compound; space group; theory; remark; magnetization M [μB/atom]
KY3Zn4Te2; R-3m; r²SCAN; -; 0.00
Cu5ZnAl3; P-62m; GGA-PBE; -; 0.00
Bi2TaNbO8; C2; r2SCAN+rVV10; -; 0.00
Pb3Zr2TiO9; P3m1; HSE; -; 0.00
Li3Pt3H2; Cmmm; GGA-PBEsol; -; 0.00
TiMo3; Fm-3m; r²SCAN; -; 0.00
PbAl2S4; Cccm; r²SCAN; -; 0.00
BaLaBi; I4/mmm; r2SCAN+rVV10; the magnetic order is undecided; 0.28
FeNiSn; P6_3/mmc; r²SCAN; -; 0.00
β-scandium iodate; -; BEEF-vdW; -; 0.00
LaInTe2; R-3m; r2SCAN+rVV10; -; 0.00
PbFCl-type barium hydride chloride; -; r²SCAN; -; 0.00
TaO2I; Imm2; r2SCAN+rVV10; -; 0.00
LiWSbO6; Pbcn; r2SCAN+D4; -; 0.00
NiGaGe; F-43m; GGA-PBEsol; -; 0.00
TlNbOBr4; C2; r2SCAN+rVV10; -; 0.00
LaSBr (lanthanum sulfide bromide); P4/nmm; r2SCAN+D4; -; 0.00
CsLiMoO4 (cesium lithium molybdate); R3; r2SCAN+U; -; 0.00
LiFeIr2; P4/mmm; r²SCAN; -; 0.00
Zr6MoPb2; P-62m; GGA-PBE; -; 0.00
anti-K2NiF4-type K4OBr2; -; vdW-DF-cx; -; 0.00
BaMg2Pb2; P4/nmm; r²SCAN; -; 0.00
NaLiBe2F6; I-42d; r2SCAN+rVV10; -; 0.00
SrAs2; I4/mmm; r2SCAN+rVV10; -; 0.00
SrPbS2; P4/mmm; r²SCAN; -; 0.00
NaCaLuH6; P-6; r²SCAN; -; 0.00
Cs2NiAs2; Cmcm; r2SCAN+rVV10; the magnetic order is undecided; 0.15
LaNiSi3; I4mm; r²SCAN; -; 0.00
Ni2PdAgN; P4/mmm; r²SCAN; -; 0.27
RbNbOI4; C2; rev-vdW-DF2; -; 0.00
Li2MgSnTe4; P2/m; r2SCAN+rVV10; -; 0.00
Y2ZrO2I4; P3m1; optB86b-vdW; -; 0.00